Formula; Space group; System; Method; Remark; Surface formation energy [J m⁻²]
W3RuIr2; No. 123; (101) face, slab thickness = 10.7 Å; HSE12s; doubtful: it includes the strain energy of another functional's geometry; 3.64
K2PdF3Br; No. 38; (010) face, slab thickness = 14.8 Å; GAM; doubtful: it includes the strain energy of another functional's geometry; 0.38
Hf4GaSnN2; P-6m2; (11-20) surface, 8.0 Å film; HSE12s; doubtful: it includes the strain energy of another functional's geometry; 1.77
Rb4SeTe; R-3m; (11-20) surface, 5.8 Å film; DFT-PBEsol; -; 0.19
Sr2Pb; No. 62; (001) face, slab thickness = 10.1 Å; DFT-r2SCAN; doubtful: it includes the strain energy of another functional's geometry; 0.56
La6ZnBi2; No. 189; (10-10) face, slab thickness = 22.4 Å; DFT (LDA); doubtful: it includes the strain energy of another functional's geometry; 0.91
CuIn4; P4/nbm; (001) surface, 17.3 Å film; MACE-MPA-0 (machine-learned potential); -; 0.36
Nb2Ni2GeSi; No. 26; (010) face, slab thickness = 14.2 Å; DFT-r2SCAN; -; 2.45
ZrTiSn; I4/mmm; (001) surface, 7.8 Å film; DFT-HSE06; doubtful: it includes the strain energy of another functional's geometry; 1.37
Y2Pd2Au; No. 127; (100) face, slab thickness = 14.8 Å; DFT (LDA); doubtful: it includes the strain energy of another functional's geometry; 1.48
MgZrRh; No. 129; (100) face, slab thickness = 9.7 Å; HSE12s; doubtful: it includes the strain energy of another functional's geometry; 1.80
ZrCoSi; P4/nmm; (100) surface, 5.6 Å film; DFT-HSE06; doubtful: it includes the strain energy of another functional's geometry; 2.63
IrRh; No. 59; (110) face, slab thickness = 11.0 Å; DFT-r2SCAN; -; 2.43
Ca2AlSi; No. 38; (010) face, slab thickness = 6.6 Å; DFT-PBEsol; -; 0.98
KInTe2; No. 140; (100) face, slab thickness = 8.6 Å; r²SCAN+SOC; -; 0.19
β-molybdenum digermanide; -; (100) face, slab thickness = 4.9 Å; DFT-PBEsol; -; 1.98
HfZr2TiN4; P4mm; (110) surface, 9.0 Å film; DFT-r2SCAN; -; 1.55
Sc2S3; C2/c; (010) surface, 21.7 Å film; r²SCAN+D3(BJ); -; 0.71
TaW6; No. 148; (10-10) face, slab thickness = 10.3 Å; DFT-r2SCAN; -; 3.66
ZrIr; No. 63; (001) face, slab thickness = 8.6 Å; DFT-r2SCAN; -; 2.17
Pt4B; R-3m; (0001) surface, 15.8 Å film; MACE-MPA-0 (machine-learned potential); -; 1.23
Sc5RhAu4; No. 123; (110) face, slab thickness = 9.4 Å; DFT-r2SCAN; -; 1.22
AlB2-type vanadium diboride; -; (10-11) face, slab thickness = 7.8 Å; SevenNet-0 (machine-learned potential); -; 1.94
Ti3RhPt2; No. 123; (101) face, slab thickness = 10.9 Å; r²SCAN+SOC; doubtful: it includes the strain energy of another functional's geometry; 2.28
CaAlSiH; No. 156; (11-20) face, slab thickness = 10.3 Å; DFT-r2SCAN; -; 1.02
TaV2Si6; No. 21; (001) face, slab thickness = 19.2 Å; DFT-r2SCAN; -; 2.29
Sc3Ir2Co; No. 164; (10-10) face, slab thickness = 11.6 Å; HISS; doubtful: it includes the strain energy of another functional's geometry; 2.29
Pd2SnP; No. 62; (100) face, slab thickness = 13.8 Å; optB86b-vdW; doubtful: it includes the strain energy of another functional's geometry; 1.12
NpN; Fm-3m; (001) surface, 14.4 Å film; DFT-r2SCAN; doubtful: it includes the strain energy of another functional's geometry; 1.16
V2MoGe6; No. 21; (001) face, slab thickness = 19.7 Å; BLYP; doubtful: it includes the strain energy of another functional's geometry; 0.61
Al2SiSe; No. 122; (110) face, slab thickness = 10.1 Å; SevenNet-l3i5 (machine-learned potential); -; 0.56
Sc2Ge; No. 129; (100) face, slab thickness = 10.1 Å; DFT (LDA); doubtful: it includes the strain energy of another functional's geometry; 1.49